DFT results

aqueous conversion of [Co(C2H7NO)(H2O)4]²⁺ (octahedral, quartet, ligand bound by 1 alcohol OH and 1 amine N, protonated at coordinated alcohol O) to [Co(C2H7NO)(H2O)3]²⁺ (trigonal bipyramidal, quartet, ligand bound by 1 alcohol OH and 1 amine N, protonated at coordinated alcohol O), balanced by liquid water; ligand, in any protonation state: ethanolamine
functional: r2SCAN-D4/SMD//B3LYP-D4 with no outer waters
remark: not checked against measurements
standard Gibbs energy change at 25 °C: 21.6 kJ/mol

amorphous Ta₂O₅ surface with an OH density of 4.7 nm⁻², reaction [C5H7O2]* + MoCl5 → Cl* + [C5H7O2]MoCl4* at a full inhibitor layer of acetylacetone (enol) (bound by Hacac + OH* → C5H7O2* + H2O; 3.1 per nm²), less one molecule per cell,, 1.27 nm² supercell
functional: HSE06-D3(BJ)//r2SCAN+rVV10
remark: not checked against measurements; in the adsorbed product the ligand only bridges to the surface; one patch of a glass that a learned potential made; the slab has a lower form
reaction energy (from the separated reactants to the adsorbed products): -1.03 eV

bare Cu(111), tetrakis(dimethylamido)hafnium adsorbed on a full inhibitor layer of benzotriazole (bound by benzotriazole → C6H4N3* + ½ H2; 4.7 per nm²), less one molecule per cell,, 1.48 nm² cell
functional: optB88-vdW//r2SCAN+rVV10
remark: not checked against measurements
molecular adsorption energy (negative if bound): -0.89 eV

the reaction Al(CH2CHCH2)I2* → AlI2* + CH2CHCH2* on Al/Rh-terminated RhAl(110)
functional: rev-vdW-DF2
Al-C distance in the transition state (breaking bond): 3.48 Å
magnitude of the transition state's imaginary frequency (rigid slab): 58 cm-1
net Bader charge on the adsorbate in the transition state: 0.32 e
zero-point correction to the forward barrier: -0.01 eV

atomic H adsorbed on Ru(0001) precovered with 6.9 Cl per nm², 1.02 nm² cell
functional: RPBE//rev-vdW-DF2
remark: the same calculation in rev-vdW-DF2 missed its lab check on clean surfaces
formation energy (against H2(g)): -0.10 eV
change in adsorption energy from the clean surface (positive if weaker): 0.37 eV

amorphous Si2N2O, reaction Si-N + HBr → Si-Br + H-N of one molecule with one Si-N bond, at one 1.87 Å bond picked for a low product, with the attacked Si bonded to 1 O and 3 N, and the leaving N to 3 Si at angles of 89° and 153° to the bond, with the molecule beside it, before it reacts
functional: r2SCAN+rVV10
remark: a learned potential made the glass
Bader charge of the attacked Si: 3.10 e
Bader charge of the leaving N: -2.27 e
Bader charge of the molecule's Br: -0.15 e
Bader charge of the transferred H: 0.13 e

dried amorphous SiO₂ surface exposing strained Si sites (free OH density 1.4 nm⁻²), reaction C4H9S* → C4H8 + SH* at a full inhibitor layer of butanethiol (bound by BuSH → C4H9S* + H*; 0.7 per nm²), 1.45 nm² supercell
functional: ωB97M-V//r2SCAN+rVV10
remark: r2SCAN+rVV10 missed its lab check on layers' densities and losses; one patch of a glass that a learned potential made; the slab has a lower form
activation barrier: 2.58 eV
reaction energy (to the adsorbed products): 0.89 eV
reaction energy (to the separated products): 1.35 eV
desorption energy of the gaseous product: 0.46 eV

rutile-type TiO₂ with 2 In and 2 Sb substituted on the Ti sublattice per 8-formula-unit cell, lowest-energy config. found, stress = 0, SG C2/m
functional: r2SCAN+rVV10
remark: not checked against measurements
largest displacement of O from its ideal site: 0.12 Å

NH₂/NH-terminated amorphous Si₃N₄ (4.3 NH₂/nm², 4.3 NH/nm²), reaction N-H* + Mo(C6H6)2 → N-Mo(C6H6)(C6H6·H)*, 1.16 nm² supercell
functional: ωB97M-V//r2SCAN+rVV10
remark: not checked against measurements; a structure isn't fully relaxed; its edge-sharing tetrahedra may be unusually reactive; one patch of a glass that a learned potential made; the slab has a lower form
reaction energy (from the separated reactants to the adsorbed products): 0.37 eV

amorphous Al₂O₃ surface with an OH density of 7.2 nm⁻², reaction B2H6 → B2H6* (in which its B-H bond parts), 1.11 nm² supercell
functional: optB88-vdW//r2SCAN+rVV10
remark: not checked against measurements; one patch of a glass that a learned potential made; other bonds change too; the slab has a lower form
reaction energy (from the separated reactants to the adsorbed products): -1.01 eV

Al(CH₃)₂Cl + SiH₃ → Al(CH₃)₂ + SiH₃Cl (abstraction, gas phase)
functional: PBE0-D3(BJ)//ωB97X-D3(BJ)
reaction enthalpy at 298 K: 56.0 kJ/mol

Al5 W1 (No. 182)
functional: r2SCAN+SOC
remark: not checked against measurements
electron-phonon coupling constant λ: 0.169
transport electron-phonon coupling constant λ_tr (along a): 0.164
transport electron-phonon coupling constant λ_tr (along c): 0.181
logarithmic average phonon energy ω_log: 25.7 meV

ZrO₂ in the centrosymmetric orthorhombic Pbcn structure with scandium substituting for 6.25% of the cations and fluorine for 3.12% of the anions, 0 GPa, Zr₃₀Sc₂O₆₂F₂ quasirandom supercell, single configuration
functional: HSE06 on r2SCAN+rVV10 geometries
remark: not checked against measurements
energy relative to the polar Pca21 phase: 51.3 meV per formula unit

Cu substituting for Ru at the coincidence interface of RuAl(110) with Ti-terminated TiN(111), one solute atom per 1.64 nm², matched at 13:21 surface cells, rotated by 11.3°, TiN strained by 1.7% and -1.2%
functional: PBEsol
remark: not checked against measurements; an idealized interface, with no sites tried inside the TiN
segregation energy from a substitutional site in bulk RuAl (negative if bound) (most stable site): -0.01 eV

atomic H adsorbed on hydroxylated MgO(111), with 13.1 bridging OH per nm², surface coverage 1.09 /nm²
functional: r2SCAN+rVV10
remark: the program warned about an electronic state; a self-trapped state could be lower; the gap nearly closes, so it's sensitive to the cell and method
nonlocal dispersion term of the adsorption energy: -0.12 eV
zero-point energy change on adsorption: 0.31 eV
highest harmonic wavenumber of the adsorbate: 3213 cm-1

gaseous P(CF3)2⁺, singlet, rearranged, cation of: bis(trifluoromethyl)phosphorus
functional: ωB97X-D3(BJ)
Hirshfeld charge on the P atom: 0.42 e

fragmentation of adsorbed Al(CH₃)ClF into AlClF and CH₃ adspecies on Al-terminated Al₃Ti(110)
functional: harmonic transition-state theory on r2SCAN+rVV10//rev-vdW-DF2
remark: the same calculation in rev-vdW-DF2 missed its lab check on barriers
log10 of the forward rate constant in s⁻¹ (200 °C): 8.1
log10 of the forward rate constant in s⁻¹ (300 °C): 8.8
log10 of the forward rate constant in s⁻¹ (400 °C): 9.3
log10 of the backward rate constant in s⁻¹ (300 °C, per site at unit coverages): 12.5
log10 of the reaction probability per collision from the gas (300 °C): 0.0

dissociation step *CHCC(O)CCHCHC → *CCHCHCC(C)O + *CH on the (111) facet of Ir
functional: harmonic transition-state theory on r2SCAN+rVV10//rev-vdW-DF2
remark: the same calculation in rev-vdW-DF2 missed its lab check on barriers
log10 of the forward rate constant in s⁻¹ (200 °C): 0.0
log10 of the forward rate constant in s⁻¹ (300 °C): 2.3
log10 of the forward rate constant in s⁻¹ (400 °C): 3.9
log10 of the backward rate constant in s⁻¹ (300 °C, per site at unit coverages): -0.7

B1 La1 N1 Ni1 (No. 129), r2SCAN lattice parameters and atomic positions
functional: LAK + Boltzmann transport with a constant mean free path
remark: the same calculation in r2SCAN missed its lab check
apparent carrier density from the size of the mean Hall coefficient at 295 K: 3.59 ×10²² cm⁻³
Hall mobility at 295 K per nm of mean free path: 1.40 cm²/(V s)

Sn-doped t-ZrO₂ (P42/nmc, 12.5% Sn on cation sites), 0 GPa, Zr₂₈Sn₄O₆₄ quasirandom supercell, single configuration
functional: r2SCAN+rVV10
density: 6.192 g/cm³
effective polar phonon frequency: 178 cm-1

cleavage of free VO₂Br⁺ into VOBr and O with the charge retained on the O fragment
functional: ωB97M-V//ωB97X-D3(BJ)
remark: not checked against measurements; unsure, as CCSD(T) disagrees
dissociation energy at 0 K: 8.02 eV

non-crystalline sp² BN, one Ar atom, bottleneck of one cell, ring atoms: 6 B and 6 N, center to nearest atom of unperturbed glass: 1.79 Å, shortest contact: 2.42 Å for Ar–B
functional: PBE0-D3(BJ) on r2SCAN+rVV10 geometries
remark: not checked against measurements; the glass is a bond-switching model
barrier to permeation (highest point of the easiest path through the glass, relative to the free gas): 4.40 eV
barrier to diffusion (highest point of the easiest path through the glass, relative to the lowest site): 4.68 eV

freestanding 1T-SnS₂ monolayer with one Ni adatom
functional: HSE06
remark: a hybrid suits the metal reservoir poorly; not checked against measurements
formation energy when neutral (from fcc Ni): 0.33 eV

rutile TiO2 with 1 Al for Ti and 1 F for O in 8 formula units, lowest arrangement found, (001) film at 0% biaxial strain, space group Cm
functional: PBEsol
remark: not checked against measurements
strain energy relative to the stress-free cell: 0.0 meV per formula unit
mean in-plane stress (positive if tensile): 0.0 GPa

gas-phase reaction [ScF3]2 → 2 ScF3
functional: PBE0-D3(BJ)
remark: not checked against measurements
dissociation enthalpy at 298 K: 231.6 kJ/mol
reaction entropy at 298 K and 1 bar: 169 J/(mol K)

Ia-3 phase of In₂O₃ in which fluorine substitutes for 4.17% of the oxygen atoms (1.9×10²¹ dopants per cm³), without spin-orbit coupling, periodic arrangement of neutral dopant atoms, undoped bulk r2SCAN cell dimensions
functional: LAK on r2SCAN geometries
remark: not checked against measurements
number of free electrons per dopant: 1

W (No. 229), carbon atoms inserted at random interstitial positions, c = 6.0/100 per lattice site
functional: r2SCAN on PBEsol geometries
density of states at the Fermi level: 0.46 states/(eV atom)

HfF₄(100) + 1 HfF₄ unit, reaction Hf* + 4 F* + PMe3(g) → HfF4(PMe3)(g) at the added Hf atom (originally bonded to 6 F), 1.52 nm² surface cell
functional: HSE06-D3(BJ)//r2SCAN+rVV10
remark: not checked against measurements
overall reaction energy per atom removed: 0.72 eV

gaseous GaH3
functional: r2SCAN+rVV10
dimerisation energy (per dimer, negative if bound): -1.36 eV

ZrC (Fm-3m), cleavage on the (100) plane, cut between atomic planes 2.36 Å apart, with Zr and C outermost on both sides
functional: r2SCAN
density of broken bonds: 18.0 per nm²
longitudinal elastic stiffness along the plane's normal: 470 GPa

bare TiN(100) slab, reaction MoCl5 → MoCl4* + Cl* at a full inhibitor layer of ethanol (bound by EtOH → C2H5O* + ½ H2; 6.7 per nm²), less one molecule per cell,, 1.78 nm² supercell
functional: optB88-vdW//r2SCAN+rVV10
remark: not checked against measurements; a product has no bond to the surface, and might desorb; its electronic state is in doubt
reaction energy (from the separated reactants to the adsorbed products): -2.02 eV

gas-phase DEA reaction RuI₃ + e⁻ → RuI₂⁻ + I
functional: PBE0-D3(BJ)//ωB97X-D3(BJ)
remark: not checked against measurements
thermochemical threshold energy at 0 K: -1.12 eV